Computed values

the vanadium palladium silicide VPdSi in Pnma, orthorhombic (element: Si, hole: whole) was studied in r2SCAN, with a whole hole, where its Si K-edge XANES first-peak cross section (full core hole) equals 0.237 Mb.